{"formula": "AgRh2CoAl4", "sg": "No. 166", "xc": "DFT-PBEsol", "DOS near E_F (about ±0.2 eV) [states/eV per atom]": 0.525}
{"formula": "Au2InBi", "sg": "P4/mmm", "case": "-2.25% uniaxial strain along [100], other dimensions held", "xc": "HSEsol", "remark": "doubtful: the k-mesh, or the interpolation on it, may be too coarse", "DOS near E_F (about ±0.2 eV) [states/eV per atom]": 0.392, "mean magnitude of the group velocity on the Fermi surface [10⁵ m/s]": 10.24, "strain energy per atom [meV/atom]": 3.028, "axial stress under uniaxial loading (tensile positive) [GPa]": -1.846}
{"formula": "NbMnAs", "sg": "No. 189", "xc": "PBEsol+SOC", "remark": "not the ground state; doubtful: the cell's symmetry or starting geometry may have kept it from a lower structure", "DOS near E_F (about ±0.2 eV) [states/eV per atom]": 0.647, "maximum site-projected spin moment [μ_B]": 1.423, "maximum absolute site-resolved orbital moment m_orb [μ_B]": 0.017}
{"formula": "Mg4Rh2NiAu", "sg": "No. 166", "xc": "mBEEF", "DOS near E_F (about ±0.2 eV) [states/eV per atom]": 0.181}
{"formula": "CuAu5In2", "sg": "Pmm2", "case": "+1% biaxial strain in the (010) plane", "xc": "WC", "remark": "doubtful: the k-mesh, or the interpolation on it, may be too coarse", "DOS near E_F (about ±0.2 eV) [states/eV per atom]": 0.309}
{"formula": "V6NO", "sg": "No. 148", "xc": "DFT-HSE06", "DOS near E_F (about ±0.2 eV) [states/eV per atom]": 0.511}
{"formula": "Ti4AuC2As", "sg": "No. 187", "xc": "optB86b-vdW", "DOS near E_F (about ±0.2 eV) [states/eV per atom]": 0.748}
{"formula": "Pt3Mn4Cu", "sg": "I4/mmm", "case": "at 15 GPa", "xc": "PBEsol+SOC", "DOS near E_F (about ±0.2 eV) [states/eV per atom]": 1.113, "maximum site-projected spin moment [μ_B]": 2.156, "maximum absolute site-resolved orbital moment m_orb [μ_B]": 0.052}
{"formula": "V5Pt", "sg": "No. 12", "xc": "WC", "DOS near E_F (about ±0.2 eV) [states/eV per atom]": 0.765}
{"formula": "A15 V3Au", "sg": "Pm-3n", "case": "-1% uniaxial strain along [110]", "xc": "DFT (LDA)", "DOS near E_F (about ±0.2 eV) [states/eV per atom]": 1.795}
{"formula": "Pd5NiGe4", "sg": "No. 6", "case": "-1.5% uniaxial strain along [100]", "xc": "DFT-r2SCAN", "DOS near E_F (about ±0.2 eV) [states/eV per atom]": 0.190, "strain energy per atom [meV/atom]": 0.628, "axial stress under uniaxial loading (tensile positive) [GPa]": -0.976}
{"formula": "Hf3Te2", "sg": "I4/mmm", "case": "+2.25% uniaxial strain along [100], other dimensions held", "xc": "rVV10", "DOS near E_F (about ±0.2 eV) [states/eV per atom]": 0.562, "strain energy per atom [meV/atom]": 4.902, "axial stress under uniaxial loading (tensile positive) [GPa]": 2.836}
{"formula": "ScMnPd2", "sg": "No. 123", "xc": "MS1", "DOS near E_F (about ±0.2 eV) [states/eV per atom]": 0.436, "mean magnitude of the group velocity on the Fermi surface [10⁵ m/s]": 4.256, "spin polarization near the Fermi level [%]": -76.19, "maximum site-projected spin moment [μ_B]": 3.956}
{"formula": "C15 CaNi2", "sg": "No. 227", "xc": "HSEsol", "DOS near E_F (about ±0.2 eV) [states/eV per atom]": 0.343}
{"formula": "Cs3In3As2", "sg": "No. 166", "case": "on the lattice of Cs3Li3As2", "xc": "DFT (LDA)", "DOS near E_F (about ±0.2 eV) [states/eV per atom]": 1.062}
{"formula": "In3GeBi", "sg": "No. 11", "xc": "DFT (LDA)", "remark": "doubtful", "DOS near E_F (about ±0.2 eV) [states/eV per atom]": 0.463}
{"formula": "TiB2", "sg": "No. 166", "xc": "SCAN", "DOS near E_F (about ±0.2 eV) [states/eV per atom]": 0.330}
{"formula": "NbSnAs", "sg": "No. 129", "case": "on the lattice of NbGeAs", "xc": "LDA (VWN)", "DOS near E_F (about ±0.2 eV) [states/eV per atom]": 0.303}
{"formula": "Al3Cu4", "sg": "No. 139", "xc": "PBEsol+SOC", "DOS near E_F (about ±0.2 eV) [states/eV per atom]": 0.197}
{"formula": "TaS2", "case": "freestanding sheet, +2.4% uniaxial strain in its plane, at right angles to a shortest lattice vector", "xc": "rSCAN", "DOS near E_F (about ±0.2 eV) [states/eV per atom]": 0.792}
{"formula": "La6FeBi2", "sg": "No. 189", "xc": "vdW-DF2", "DOS near E_F (about ±0.2 eV) [states/eV per atom]": 1.599, "spin polarization near the Fermi level [%]": -5.45, "maximum site-projected spin moment [μ_B]": 1.622}
{"formula": "Ce2Ir3PdSi4", "sg": "No. 115", "xc": "HSE12", "DOS near E_F (about ±0.2 eV) [states/eV per atom]": 0.395, "spin polarization near the Fermi level [%]": -8.26, "maximum site-projected spin moment [μ_B]": 0.962}
{"formula": "KReBr6", "sg": "No. 148", "xc": "DFT (LDA)", "DOS near E_F (about ±0.2 eV) [states/eV per atom]": 0.599, "spin polarization near the Fermi level [%]": 97.04, "maximum site-projected spin moment [μ_B]": 1.438}
{"formula": "TiNbNi2Zn2", "sg": "No. 164", "xc": "LDA (VWN)", "DOS near E_F (about ±0.2 eV) [states/eV per atom]": 0.478}